{"formula": "perovskite-phase SrTiO3 with Ba occupying 4 of the Sr sites and Zr occupying 4 of the Ti sites in 8 formula units", "case": "one quasi-random cell, stress-free, space group P1, pseudocubic axes a ≤ b ≤ c", "xc": "PBEsol on r2SCAN+rVV10 geometries", "remark": "not checked against measurements", "a-axis Born effective charge averaged over the O atoms [e]": -2.95, "mean O BEC along b [e]": -2.93, "mean Z*cc(O) [e]": -2.89}
{"formula": "anatase-structured TiO2–SiO2 ordered as a (100) superlattice", "case": "2 and 1 cation planes in turn, stress-free, space group P1, the ideal anatase cell's axes", "xc": "PBEsol on r2SCAN+rVV10 geometries", "remark": "not checked against measurements", "a-axis Born effective charge averaged over the O atoms [e]": -2.65, "mean O BEC along b [e]": -2.71, "mean Z*cc(O) [e]": -2.37}